Simulation summary

compound  space group  method  calculated minimum direct band gap [eV]
NiSe2O5  C2/c, #15  HSE06  4.50